Calculated properties

Calculations on C₉H₅N [P-1] (biaxial ε∥ = -1.5%, (010) plane) with rVV10 (remark: doubtful) yield a mh* (harmonic average over directions) of 2.956 m0.
Calculations on Ca1 Cd1 H1 P1 [P6₃mc] (biaxial ε∥ = -2%, (0001) plane) with r2SCAN-L yield a mh* (harmonic average over directions) of 0.538 m0, a strain energy of 5.576 meV atom⁻¹ and an average of the two in-plane principal stresses (tension taken as positive) of -2.359 GPa.